Simulation summary

r2SCAN meta-GGA predicts that the recoil ejection of MoS from the surface of initially clean Mo(100) surface with S at a coverage of 7.6 × 10¹⁴ cm⁻² (kick along the outward normal to the group MoS as a whole with ligands that it shared with its neighbours, which has 9 Mo-Mo, 3 Mo-S and 4 S-Mo bonds to the surface and whose Mo lies 1.25 Å below the highest atom, 0.79 nm² cell at 0 K) has an average Mo-Mo bond length to the surface before the kick of 2.98 angstrom, a ⟨d(Mo-S)⟩ to the surface before the kick of 2.53 angstrom, a ⟨d(S-Mo)⟩ to the surface before the kick of 2.66 angstrom, a pre-kick Mo-S bond length in the group of 2.55 angstrom, a net Bader charge on the group before the kick of -0.14 e and an atoms-in-molecules (AIM) charge on the kicked Mo before the impulse of 0.62 e.